DFT results

1. the reaction Al(N(CH3)2)(iPr-amd)* → Al(N(CH3)2)* + iPr-amd* on Al-terminated Ni2Al3(10-11), iPr-amd: N,N'-diisopropylacetamidinate: rev-vdW-DF2 (remark: this method missed its lab check; a much lower path may exist; DFT didn't follow the whole path) forward activation barrier from the adsorbed reactant 1.40 eV
2. decomposition of adsorbed HCO to adsorbed CO and adsorbed H on silicon-terminated HfSi(210) (indexed with b < c < a): optB88-vdW//rev-vdW-DF2 (remark: the same calculation in rev-vdW-DF2 missed its lab check) forward activation barrier from the adsorbed reactant 0.67 eV
3. reaction Ru(Me-amd)(CO)* → Ru(CO)* + Me-amd* on Ru(10-15) precovered with 11.8 O per nm², 1.35 nm² cell, Me-amd: N,N'-dimethylacetamidinate: RPBE//rev-vdW-DF2 (remark: the saddle has no imaginary mode on a rigid slab; the search may have missed a lower arrangement of the layer; DFT didn't follow the whole path) forward activation barrier from the adsorbed reactant 2.02 eV
4. the reaction Ru(CO)5* → Ru(CO)4* + CO* on Al-terminated RuAl(100) precovered with 6.2 CO per nm², 1.61 nm² cell: optB88-vdW//rev-vdW-DF2 (remark: the same calculation in rev-vdW-DF2 missed its lab check on clean surfaces' barriers) forward activation barrier from the adsorbed reactant 0.17 eV, change in transition-state energy from the clean surface, with both energies relative to the gas -0.06 eV
5. the reaction CH3NH* → CH2NH* + H* on Al/Cu-terminated η2-CuAl(001) (axes b < c < a): RPBE//rev-vdW-DF2 (remark: the saddle is mainly another motion than the bond's breaking) forward activation barrier from the adsorbed reactant 1.28 eV
6. formation of C* and H* from surface-bound CH on the (111) facet of Ir with preadsorbed N at an areal density of 3.9 nm⁻², 1.03 nm² cell: r²SCAN+rVV10//rev-vdW-DF2 (remark: the same calculation in rev-vdW-DF2 missed its lab check on clean surfaces' barriers) forward activation barrier from the adsorbed reactant 1.24 eV, reverse reaction barrier with respect to separately adsorbed products 0.58 eV, change in transition-state energy from the clean surface, with both energies relative to the gas 0.66 eV
7. the reaction SiH3N(C(CH3)(NCH3))(CH3)* → Me-amd* + SiH3* on Co/Si-terminated CoSi2(110), Me-amd: N,N'-dimethylacetamidinate: r²SCAN+rVV10//rev-vdW-DF2 (remark: the same calculation in rev-vdW-DF2 missed its lab check; it probably has a faster way to split; DFT didn't follow the whole path) forward activation barrier from the adsorbed reactant 0.06 eV, E_TS − E(gas-phase reactant) -1.17 eV
8. dissociation of adsorbed Si2H6 into adsorbed SiH3SiH2 and H on Ni/Si-terminated NiSi(010) (b < a < c setting): r²SCAN+rVV10//rev-vdW-DF2 (remark: the same calculation in rev-vdW-DF2 missed its lab check; an adsorbate has partly split; further bonds break past the saddle) forward activation barrier from the adsorbed reactant 0.29 eV
9. reaction Cu(dmap)2* → Cu(dmap)* + dmap* on Al-terminated θ-CuAl2(001) precovered with 10.9 O per nm², 1.83 nm² cell, dmap: 1-dimethylamino-2-propoxide: optB88-vdW//rev-vdW-DF2 (remark: the same calculation in rev-vdW-DF2 missed its lab check on clean surfaces' barriers; the surface itself rearranges; the layer rearranges into a higher form than its reference, and a lower one may exist; an adsorbed state may be short-lived; it may split as it lands; the layer has a lower arrangement that the search missed) forward activation barrier from the adsorbed reactant 0.38 eV
10. dissociation of adsorbed CH2OH into adsorbed CHOH and H on Si/Ti-terminated C54 TiSi2(131) (a < b < c setting): RPBE//rev-vdW-DF2 forward activation barrier from the adsorbed reactant 1.06 eV
11. the reaction N2H4* → 2 NH2* on Mo(321) precovered with 7.2 Cl per nm², 1.11 nm² cell: r²SCAN+rVV10//rev-vdW-DF2 (remark: the same calculation in rev-vdW-DF2 missed its lab check on clean surfaces' barriers) forward activation barrier from the adsorbed reactant 0.64 eV, reverse reaction barrier with respect to separately adsorbed products 3.54 eV, change in transition-state energy from the clean surface, with both energies relative to the gas 0.54 eV
12. the reaction Al(C2H5)2(Cp)* → Al(C2H5)2* + (Cp)* on Al/Ir-terminated IrAl(110): RPBE//rev-vdW-DF2 (remark: an adsorbate's ring lies on the surface, and has nearly left its metal) forward activation barrier from the adsorbed reactant 0.43 eV
13. the reaction Mo((CH3)3CN)2(N(CH3)2)2* → Mo((CH3)3CN)2(CH3NCH2)(N(CH3)2)* + H* on Si-terminated Mo5Si3(110): optB88-vdW//rev-vdW-DF2 (remark: the same calculation in rev-vdW-DF2 missed its lab check) forward activation barrier from the adsorbed reactant 1.22 eV, E_TS − E(gas-phase reactant) -1.22 eV
14. CO2* → CO* + O* elementary reaction on Si-terminated ZrSi2 ((021) facet, axes c < a < b): optB88-vdW//rev-vdW-DF2 (remark: the same calculation in rev-vdW-DF2 missed its lab check) forward activation barrier from the adsorbed reactant 0.34 eV, E_TS − E(gas-phase reactant) -0.46 eV
15. F-transfer step from adsorbed CFO to the Rh(100) surface, CFO* → CO* + F*: rev-vdW-DF2 (remark: this method missed its lab check; the saddle is mainly another motion than the bond's breaking) forward activation barrier from the adsorbed reactant 0.52 eV
16. reaction MoCp2* → Mo(cyclo[CCHCHCHCH])(Cp)* + H* on Si-terminated hexagonal MoSi2(10-11): rev-vdW-DF2 (remark: this method missed its lab check; the surface itself rearranges; a lower path, on which other bonds change too, may exist; a much lower path may exist) forward activation barrier from the adsorbed reactant 1.59 eV